r²SCAN+rVV10 gives the reaction O-H* + YCp3 → O-Y(C5H5)2* + CpH (first ligand exchange) on hydroxylated (101) surface of α-cristobalite SiO2, 4.9 OH nm⁻², all single silanols (A = 1.63 nm² per surface cell) a bond distance of the new Y-O bond in the product state of 2.17 Å.